AlHCl* → AlCl* + H* step on a η2-CuAl(001) slab with Al/Cu termination, Miller indices referred to axes b < c < a; rev-vdW-DF2; Al-H distance in the transition state (breaking bond) 2.67 Å; magnitude of the transition state's imaginary frequency (rigid slab) 375 cm-1; net Bader charge on the adsorbate in the transition state -0.55 e; zero-point correction to the forward barrier -0.06 eV